Calculated properties

TiPd4Al3 intermetallic (R-3m, No. 166), (11-20) face, thickness t = 10.9 Å; HSE12; electron work function 4.60 eV
Mg2LaAs2 (P-3m1); PET-MAD-S 1.6 (machine-learned potential) (remark: without LO-TO splitting); highest phonon wavenumber at q = 0 (without LO–TO splitting) 274 cm⁻¹
Cd3SSeTe(010) slab (Cc, No. 9), thickness t = 3.8 Å; HSE06; mean nearest-neighbor separation 2.557 angstrom; film thickness t from the outermost nuclear positions 2.475 angstrom; shortest nearest-neighbor distance 2.467 angstrom
La3Pd6Zn2Al intermetallic (P-3m1, No. 164), (10-10) face, thickness t = 9.8 Å; HSEsol; electron work function 3.51 eV
Ti2AlN MAX phase, bismuth substituting for titanium (BiTi), 1/16 substitution; r²SCAN; density of electronic states g(E) within roughly 0.4 eV on either side of the Fermi level 0.441 states/eV per atom
BaUSi2O8 (Cmcm, No. 63), neutral oxygen self-interstitial (O_{i}), 24-atom supercell; HSE06 (remark: doubtful); net magnetic moment of the simulation cell (spin only) 2 Bohr magnetons
Hf2S (hafnium sulfide) (P-3m1, No. 164), (11-20) face, thickness t = 5.1 Å; PBEsol; density of electronic states g(E) within roughly 0.2 eV on either side of the Fermi level 0.948 states/eV per atom
ordered Sb2S0.5Te2.5, arsenic substituting for tellurium (AsTe) (site 3 of 3) in a sheet, 1/10 substitution; PBEsol (remark: doubtful); substitutional energy 0.75 eV
Bi2SeSCl2 (Pmc21); r2SCAN+D3(BJ); average distance from Se to its 3 nearest neighbors 2.788 angstrom
1T-TiS2 (P-3m1, No. 164), cerium substituting for titanium (CeTi), 1/9 substitution; MS1; calculated largest eigenvalue gap in the neighborhood of the Fermi level 0.659 eV; calculated HOMO-LUMO energy gap ΔE_HL 0.659 eV; vs experiment: undoped TiS2 (C6 (CdI2 type), P-3m1): optical gap 0.7 eV (298 K, near-stoichiometric, slightly Ti-rich)
Ti2Ru4PtAl3 intermetallic (R3m, No. 160), (11-20) face, thickness t = 8.5 Å; vdW-DF2 (remark: doubtful: it includes the strain energy of another functional's geometry); surface energy per unit area 1.83 J/m2
Mo (Im-3m, No. 229), substitutional lithium impurity (LiMo), 1/32 substitution; PET-OMAD-S (machine-learned potential); substitutional energy 1.24 eV
LaPdCd intermetallic (P31m, No. 157), gold substituting for palladium (AuPd) (next to 3 Cd and 6 La), 1/9 substitution; HSE06; density of electronic states g(E) within roughly 0.4 eV on either side of the Fermi level 0.600 states/eV per atom
Sr2CdO3 (strontium cadmium oxide) (Immm, No. 71), (010) face, thickness t = 10.1 Å; HSE06; electron affinity χ 1.52 eV
ordered In0.6Ga0.4Te(001) slab (I4/mmm, No. 139), thickness t = 15.0 Å; r²SCAN; electron work function 4.61 eV
HfCo2NiSi5 (hafnium cobalt nickel silicide) (P3m1, No. 156), neutral vacancy on the silicon sublattice (VSi) (site 4 of 5), 36-atom supercell; r²SCAN; average nearest-neighbor outward relaxation at the defect site -0.038 angstrom; max. displacement of host atoms 0.164 angstrom
SO3 (P21/c, No. 14), niobium substituting for sulfur (NbS), 1/8 substitution; r2SCAN+rVV10; calculated largest eigenvalue gap in the neighborhood of the Fermi level 3.375 eV; calculated HOMO-LUMO energy gap ΔE_HL 1.546 eV
Sr3Pd3GaSn2 (Amm2); r2SCAN+SOC (remark: doubtful: it includes the strain energy of another functional's geometry); energy of mixing ΔE_mix (reference states: SrPdGa and SrPdSn, both in space group P-62m) 3.384 meV/atom
ScHfPt6 intermetallic (P4/mmm, No. 123), neutral hydrogen interstitial (H_{i}), 32-atom supercell; HSE06; density of electronic states g(E) within roughly 0.4 eV on either side of the Fermi level 0.295 states/eV per atom
In7N2PAs4 (Imm2, No. 44), neutral phosphorus self-interstitial (P_{i}), 28-atom supercell; PBEsol (remark: doubtful: the moment doesn't fit the electron count, so bands are partly filled on this k-mesh); net magnetic moment of the simulation cell (spin only) 0.877 Bohr magnetons; maximum atom-resolved spin moment 0.113 Bohr magnetons
CaCu2O3 (calcium copper oxide) (Pmmn, No. 59), (100) face, thickness t = 6.1 Å; r²SCAN; mean nearest-neighbor separation 1.913 angstrom; film thickness t from the outermost nuclear positions 4.357 angstrom; shortest nearest-neighbor distance 1.803 angstrom
CsLiPbSe2 (cesium lithium lead selenide), film with its surfaces parallel to the (001) planes, thickness ≈ 10 Å, indices referred to the ordered cell, Tl substituted for the outermost Cs; HSE12; electron affinity χ 3.35 eV
WPt3Cu2 (P4/mmm), (110) surface, 5.9 Å film; r²SCAN; electron work function 5.10 eV
CuIn4 intermetallic (C2/m, No. 12), neutral carbon interstitial (C_{i}), 30-site supercell, μ_In at the In-rich limit; r²SCAN (remark: doubtful: the cell may not be fully relaxed); ΔE_f 2.89 eV